First-principles data

crystal & space group & functional & remark & result \\
\hline
AgAl & P42/mmc & r2SCAN & - & electron-phonon resistivity at 300 K 10.2 micro-ohm cm \\
ScAuZnIn & F-43m & r2SCAN+rVV10 & - & volume 18.4 Å^3/atom \\
CaTaNO2 & No. 99 & SevenNet-0+D3(BJ) (machine-learned potential) & doubtful: it relaxed to a cell whose proportions differ from the given one's by over 8%; without LO-TO splitting & highest phonon wavenumber at q = 0 (without LO–TO splitting) 727 cm-1 \\
Pb2Sn2SeS2Te & Pmmm & r2SCAN & - & theoretical density 6.756 g/cm³; avg. NN distance r_NN 3.010 Å; a-axis lattice constant 4.293 Å; lattice constant b 6.157 Å; cell parameter along the c axis 8.578 Å; average bond length from Se to its 6 closest atoms 3.001 Å \\